Calculated properties

Crystal; Space group; Theory; Remark; E_mix (ref. CsF and KF, both Fm-3m) [meV/atom]
Cs3F4K; Pm-3m; PET-OMAD-S (machine-learned potential); doubtful: the cell and its end members may not have kept one structure; 31.41